- tetragonal Sr8Hf3Ge5O24 [P4/m, No. 83]: r²SCAN net spin moment 0.00 μB per atom
- Pd3Pt3BeSb2 [P-62m]: DFT-LDA net spin moment 0.00 μB per atom
- MgFe2O4 [P4122]: r²SCAN net spin moment 0.00 μB per atom [measured: MgFe2O4 (spinel, Fd-3m): saturation moment per atom = 0.157 μB]
- trigonal Pd2CuAl3 [P-3m1, No. 164]: r²SCAN net spin moment 0.00 μB per atom